First-principles data

crystal  space group  case  functional  result
SrSn6  R-3m, no. 166  -  r2SCAN+rVV10  formation energy from the elements -0.23 eV/atom
Ca3RuO6  R-3  -  r2SCAN  maximum on-site magnetic moment 1.17 μB; magnetization 0.17 T; Fermi-level spin polarization magnitude 100 %; ferromagnetic stabilization energy relative to the lowest competing magnetic order 17 meV per magnetic atom
AuIn2Bi  P-3m1, no. 164  -  r2SCAN+rVV10  V/N 26.1 Å^3/atom
Zr2TiN2  C2/m  -  r2SCAN+DMFT at 600 K, paramagnetic  m*/m_band (DMFT) 1.10; DMFT-calculated electronic heat capacity coefficient per f.u. 4.2 mJ/(mol K²); largest DMFT instantaneous local moment m_inst along the spin quantisation axis 1.45 μB; largest dynamically screened local magnetic moment along a single axis in the paramagnetic phase (DMFT) 0.10 μB; band gap of the paramagnetic state from DMFT 0.0 eV
Mg2TeSe  I-42d, no. 122  -  r2SCAN+rVV10  mass per unit volume 3.59 g/cm^3; energy relative to the most stable decomposition products 22 meV/atom; cohesive energy 3.44 eV/atom
Be3SiS5  P63mc, no. 186  -  r2SCAN  mass per unit volume 1.82 g/cm^3; energy relative to the most stable decomposition products 236 meV/atom; cohesive energy 4.26 eV/atom
AlPO4  Cmcm  -  DD-RSH-CAM  theoretical DD-RSH-CAM minimum direct gap minus fundamental gap 0.10 eV
VCu  P4/mmm, no. 123  -  r2SCAN  V/N 12.7 Å^3/atom
Ti2VO5  Cc, no. 9  -  r2SCAN+U  mass per unit volume 4.41 g/cm^3; energy relative to the most stable decomposition products 29 meV/atom
TaNiAs  Pnma, no. 62  -  r2SCAN  net spin moment 0.00 Bohr magnetons per atom
MnFe2F8  Cmmm, no. 65  transition: Néel  HSE06 fit to orders  θ_CW (HSE06, fit to magnetic configurations) -434 K
AgHg2Si2F13  P-1, no. 2  -  HSEsol  theoretical bandgap 3.22 eV
SrCaTiO4  P4/nmm, no. 129  -  r2SCAN+rVV10  modulus of rigidity (G) 88 GPa; Young's modulus (Y) 222 GPa
Tl2TeO6  P2/c, no. 13  -  r2SCAN+rVV10  V/N 12.8 Å^3/atom
Cu2GeMoO6  P21/m, no. 11  -  r2SCAN  V/N 14.2 Å^3/atom
Cs9In5Si7O26  P1, no. 1  -  r2SCANh  formation energy from the elements -2.39 eV/atom